DFT results

gaseous Rh(NMe2)3⁻, doublet, anion of: tris(dimethylamido)rhodium by ωB97X-D3(BJ) → zero-point energy 6.586 eV
surface reaction Si2H6_ads → SiH3SiH2_ads + H_ads on Mo(110) with 10.7 × 10¹⁴ cm⁻² of preadsorbed O, surface cell area 1.12 nm² by r2SCAN+rVV10//rev-vdW-DF2 (remark: the same calculation in rev-vdW-DF2 missed its lab check on clean surfaces' barriers; the layer has a lower arrangement that the search missed; the barrier may be too low, as DFT didn't follow the whole path; any barrier to entering the layer is left out) → energy of the transition state relative to the gas-phase reactant -0.71 eV
the reaction Ti(CH3C(CH2)CH3)Cl3* → TiCl3* + CH3C(CH2)CH3* on Al-terminated γ-TiAl(110) by RPBE//rev-vdW-DF2 → activation barrier from the adsorbed reactant 0.31 eV
amorphous Ga-Zn oxide (Ga:Zn = 5:1), Ga atom (neighbours O at 1.82, 1.84, 1.86 and 1.97 Å; nearest metal Ga at 3.08 Å; 4.47 Å from the defect) at an O vacancy holding one H (charge 0; as H on metal; the missing O was bonded to 3 Ga; nearest metals Ga at 1.8 Å, Ga at 2.0 Å, Ga at 2.1 Å, Ga at 3.2 Å and Ga at 3.4 Å) by LAK on r2SCAN geometries (remark: not checked against measurements; a learned potential made the glass; it may ionize in a larger cell; the isotropic part lacks core polarization; this form is never the stable one in HSE06) → isotropic ⁶⁹Ga hyperfine coupling 196 MHz, principal ⁶⁹Ga hyperfine value (smallest in size) 193 MHz, principal ⁶⁹Ga hyperfine value (middle in size) 193 MHz, principal ⁶⁹Ga hyperfine value (largest in size) 203 MHz
gaseous NiCl2(SMe2), name: dichloro(dimethyl sulfide)nickel by ωB97X-D3(BJ) → Ni-Cl distance (center to ligand) 2.135 Å, Ni-S distance 2.316 Å, Cl-Ni-Cl angle 155 degrees, Cl-Ni-S angle 102 degrees
single K adatom on a free-standing pristine 1H-MoS2 monolayer by r2SCAN+rVV10 (remark: this method missed its lab check) → binding energy (at its deepest site, against the free atom, positive if bound) 1.94 eV, energy relative to the free atom (at the transition state for passing through) 8.80 eV, energy relative to bulk K (at its deepest site) -1.02 eV, energy relative to bulk K (at the transition state for passing through) 9.72 eV
fluorine incorporated in place of oxygen in an amorphous oxide of In, Ga and Zn in the atomic ratio 4:2:3, parent site O, CN = 3: Ga (1.83 Å), Zn (2.03 Å), In (2.18 Å) by HSE06 (relaxed in HSE06) (remark: a learned potential made the glass; not checked against measurements; one site in one model) → transition level below conduction band (+1/-1) -1.04 eV
initially bare Si0.5Ge0.5(100), with buckled dimers (p(2×2)), after adsorbing 8.2 Br per nm², reaction Br(g) → Br(surface), 1.23 nm² surface cell by r2SCAN+rVV10 (remark: this method missed its lab check on metals; a rebuilt layer, which a real surface needn't reach; one random arrangement of the alloy) → mean reaction energy (from zero up to this coverage) -3.07 eV